Calculated properties

SiO2(101) (α-cristobalite, single SiOH: 4.9 nm⁻²), N atom (in C6H18N3O3Zr; bonded to 2 C and Zr; one of 3 alike) of the adsorbed product of the step O-Zr(NMe2)3* + O3 → O-Zr(NMe2)2(NMeCH2-OOOH)* (earlier: Zr(NMe2)4 binds at O-H and loses NMe2 as HNMe2), coverage 0.61 × 10¹⁴ cm⁻² by r2SCAN ΔSCF on r2SCAN+rVV10 geometries (remark: its lab check passed, but had no case like this; the product may have lower forms) → N 1s binding energy (referenced to the vacuum level of the adsorbate-free surface, calibrated to one measured line) 403.34 eV
interstitial hydrogen near the interface between GeO2 and Ge(001), depth of 5.0 Å in amorphous GeO2 from interface 1, 1 O neighbor(s) in charge state +1, 1 O neighbor(s) in charge state -1 by TASK (remark: one site in one model; includes a wider rearrangement of the stack; the H stays a proton, with its electrons on the stack's own atoms; not converged with the cell's size; its depth differs with its charge; the same calculation in HSE06 missed its lab check) → +1/-1 trap level above the germanium valence band edge 0.08 eV
amorphous SiOCN with 11% H (modelled as Si40O40N18C10H14), reaction Si-O + CH3OH → Si-OCH3 + H-O of one molecule with one Si-O bond, at one 1.68 Å bond picked for a low product, with the attacked Si bonded to 2 O, 1 N and 1 C, and the leaving O to 2 Si at an angle of 153° to the bond by PBE0-D3(BJ) on r2SCAN+rVV10 geometries (remark: barely checked against measurements; the glass is a bond-switching model; probably about 0.2 eV too low, to judge by coupled cluster on molecules) → reaction barrier measured from the free molecule and the empty glass 0.71 eV, activation energy Ea from the lowest-energy pre-reaction state at the bond 1.43 eV
Co (cobalt) (P6_3/mmc), suspended 1.34 nm diameter [0001]-oriented nanowire, periodic cell containing 54 atoms by RPBE on rescaled PBEsol geometries (remark: a lower magnetic state may have been missed) → highest atom-resolved magnetic moment 1.84 Bohr magnetons, lowest signed atom-resolved magnetic moment (positive along the largest moment) 1.61 Bohr magnetons, signed sum of atomic magnetic moments in the 54-atom cell 93.36 Bohr magnetons
gas-phase reaction Ni(acac)2 + SiH2Cl2 → Ni(SiHCl2)(acac) + Hacac, Hacac: acetylacetone (enol), acac: acetylacetonate by ωB97M-V//ωB97X-D3(BJ) (remark: not checked against measurements; the saddle lies below the separated products; a ground state's spin is unsure) → ΔH‡(298 K) relative to separated reactants on the triplet surface 123.9 kJ mol⁻¹
monoclinic hafnia, substitutional F impurity at the O site paired with a substitutional Nb impurity at the Hf site, charge 0, spin 1, on the O site with 3 Hf at a mean 2.08 Å, about C1 symmetry, nucleus: Hf with 7 O at 2.02 to 2.26 Å, 3.92 Å from the atom with the most spin by r2SCAN on HSE06 geometries (remark: hardly checked against measurements for such a metal; the isotropic part lacks core polarization) → ¹⁷⁷Hf Fermi contact hyperfine interaction 3.33 MHz, axial part (A∥ − A_iso)/2 of the ¹⁷⁷Hf hyperfine tensor -0.24 MHz
amorphous Al2O3 on amorphous InGa3Zn2O8, Ga atom (bonded to 4 O at 1.85 to 1.93 Å; 2.3 Å from the defect's centre; 1.1 Å into the amorphous InGa3Zn2O8 from the interface) at an O vacancy with added 2 H (charge +4; 0.4 Å into the amorphous Al2O3 from the interface) in a stack by HSE06 ΔSCF (remark: atoms' shifts narrowly missed their lab check; one small model of the interface; includes a wider rearrangement of the stack; an unsure alignment; the passivant doesn't stay bonded at the defect) → gallium 2p binding energy minus its average over the interior of the amorphous InGa3Zn2O8 lacking the defect 1.12 eV
six-coordinate site of α-AlF3(01-12), top Al atom (originally bonded to 6 F) carrying 3 HCOO (the surface has 3 F fewer), 1.92 nm² surface cell by r2SCAN+rVV10 (remark: a state may be metastable) → Bader charge q of the aluminum atom 2.64 e, total Bader charge of the ligands -2.55 e, displacement of the Al atom away from the surface -0.05 Å, minimum Al-surface bond length 1.78 Å, residual coordination number of the Al atom to the surface 3
reaction Al(Me-amd)Cl* → Al(Me-amd)* + Cl* on Al/Cu-terminated η2-CuAl(001) (axes b < c < a), Me-amd: N,N'-dimethylacetamidinate by rev-vdW-DF2 (remark: this method puts whole depositions too far uphill) → reaction energy relative to isolated adsorbed species, without coadsorbate interactions 0.75 eV
a-Ga-Zn-O (cation ratio Ga:Zn = 2:1), O vacancy holding one H (charge 0; as H on metal; the missing O was bonded to 2 Ga and 1 Zn; nearest metals Ga at 1.7 Å, Ga at 1.9 Å, Zn at 2.0 Å, Zn at 3.1 Å and Ga at 3.3 Å) by r2SCAN (remark: not checked against measurements; a learned potential made the glass; it may ionize in a larger cell; this form is never the stable one in HSE06) → root-mean-square width of the entire electron spin resonance spectrum arising from indium, gallium and hydrogen hyperfine interactions 118.7 mT, second-moment width √M2 of the full In, Ga and H ESR hyperfine envelope omitting the nucleus with the largest share of M2 9.9 mT, spin-density participation ratio normalised to a cell of about 170 atoms 0.026
a-In-Zn-O (cation ratio In:Zn = 1:2), O atom (bonded to 1 In and 2 Zn; 3.99 Å from the defect) at an O vacancy holding one H (charge +1; as H on metal; the missing O was bonded to 1 In and 3 Zn; nearest metals Zn at 1.7 Å, Zn at 2.0 Å, Zn at 2.3 Å, In at 2.8 Å and In at 3.1 Å) by LAK on r2SCAN geometries (remark: such values missed their lab check; a learned potential made the glass; includes a lasting rearrangement of the glass) → ¹⁷O quadrupolar coupling constant C_Q 4.02 MHz
gaseous YCl2(OtBu), name: (tert-butoxo)dichloroyttrium by binary-encounter-Bethe (BEB) theory on G0W0 levels//ωB97X-D3(BJ) (remark: not checked against measurements) → total electron ionization cross section at 12 eV 0.537 Å², total electron ionization cross section at 15 eV 3.56 Å², total electron ionization cross section at 20 eV 9.27 Å², total electron ionization cross section at 30 eV 17.0 Å², total electron ionization cross section at 50 eV 23.2 Å², total electron ionization cross section at 70 eV 24.5 Å²
Ga2O3 (gallium(III) oxide) (R-3c), corundum phase, under uniaxial tensile stress in the [10-10] direction by PBEsol → true axial stress σt under 1% tensile strain 2.71 GPa, true axial stress σt under 2.5% tensile strain 6.47 GPa, true axial stress σt under 5% tensile strain 11.7 GPa, true axial stress σt under 7.5% tensile strain 15.3 GPa, true axial stress σt under 8.8% tensile strain 16.1 GPa, true axial stress σt under 10% tensile strain 16.4 GPa
4H-SiC(11-20), clean before adsorbing 7.5 I nm⁻², 1.07 nm² surface cell by RPBE//r2SCAN+rVV10 (remark: r2SCAN+rVV10 missed its lab check on level shifts) → change in vacuum level on surface modification, aligned to the potential in the slab interior -0.25 eV
fluorinated bixbyite-phase Y2O3(111), surface F density 9.3 nm⁻², etch step *YF3 + *O + HF(g) + H2O(g) → *YF3-F + *O-H + H2O(g) (HF splitting its H-F bond over YF3 and O, with H2O as the proton's relay), 1.94 nm² surface cell by rev-vdW-DF2//r2SCAN+rVV10 (remark: not checked against measurements; a better way to the gas may need less; the surface has many forms, and lower ones may exist) → overall energy barrier (largest increase from any state to a subsequent one, including desorption) 1.28 eV
otherwise H-covered Si(001)-2×1, reaction GeH3SiH3(g) → GeH2SiH3* + H* (dissociative adsorption) at the two atoms of one dimer (bare Si and bare Si), 2.36 nm² cell by r2SCAN+rVV10 (remark: its k-points omit Γ, so the gap may be too wide) → ε_HOMO of the starting slab relative to the vacuum level -5.15 eV, E_LUMO − E_vac of the slab before reaction -3.98 eV
reaction RhF6(gas) + 3/2 N2H4(gas) ⟶ Rh(solid) + 3/2 N2(gas) + 6 HF(gas) by CCSD(T) with measured sublimation enthalpies → ΔH_rxn(298 K) -12.21 eV
cubic STO (Pm-3m), substitutional Cd impurity at the Ti site by HSE06 (remark: the host's gap is unsure) → (+/0) charge transition level above the VBM 0.34 eV, (+/0) charge transition level below the CBM 2.99 eV, (0/2-) charge transition level above the VBM 0.81 eV, (0/2-) charge transition level below the CBM 2.52 eV
adsorbed layer of AlF on Al-terminated Ni2Al3(10-11), surface cell area 1.21 nm² by r2SCAN+rVV10//rev-vdW-DF2 (remark: not checked against measurements; lies above a mixture of thinner and denser layers in rev-vdW-DF2) → average adsorption energy per adsorbate at a coverage of 2.5 nm⁻² (negative if bound) -2.43 eV, average adsorption energy per adsorbate at a coverage of 4.1 nm⁻² (negative if bound) -2.31 eV, average adsorption energy per adsorbate at a coverage of 6.6 nm⁻² (negative if bound) -2.39 eV
single Zr adatom at a densely packed step edge of Al(100) by RPBE (remark: the same calculation in r2SCAN+rVV10 missed its lab check on barriers; the adatom is metastable, as it's lower once it enters or rearranges the surface; it may sink or react before it hops) → migration barrier along the step bottom, by hopping 0.192 eV, descent saddle-point energy for the hop mechanism, relative to the upper-edge adsorption site 1.597 eV, energy barrier for an adatom at the upper step edge to descend by exchange with a step-edge atom 0.082 eV
vacancy-compensated Mg-doped wurtzite AlN (Mg on 12.5% of cation sites, vacancies on 4.17% of N sites), zero stress, single Al42Mg6N46 SQS, lowest-energy unconstrained switching path found, 48 f.u. reversed by LDA (remark: not checked against measurements) → ferroelectric switching barrier 73.1 meV per formula unit
the gas-phase protolysis BCl(OH)2 + H2O → B(OH)3 + HCl by ωB97M-V//ωB97X-D3(BJ) (remark: this method missed its lab check on activation energies) → activation enthalpy at 298 K relative to the separated reactants on the singlet surface 45.1 kJ mol⁻¹
zincblende zinc sulphide (F-43m), substitutional Al impurity at the Zn site paired with a vacancy on the Zn sublattice, charge -1, Cs symmetry, local vibrational mode: the highest of 5 found about its light atoms, mainly a stretch of S-Al by r2SCAN (remark: the defect has a further local mode, which wasn't calculated) → fraction of the mode's kinetic energy localized on the defect's Al atom 0.60, fraction of the mode's kinetic energy on one S atom 2.21 Å from the defect Al atom 0.35, vibration angle of the defect's Al atom from a ⟨111⟩ direction 2 °
adsorbate-free Mo(110), C atom (bonded to H and 2 C, and to 3 Mo of the surface; one of 2 alike) of intact adsorbed NiCp2, coverage 0.89 × 10¹⁴ cm⁻² by PBEsol ΔSCF on r2SCAN+rVV10 geometries (remark: not checked against measurements; partly dissociated, with a bond stretched by over 18%; at best metastable, as a reacted form is lower) → XPS chemical shift of C 1s vs. C bonded to 4 H in CH4(g) (adsorbate-free surface work function added) -1.49 eV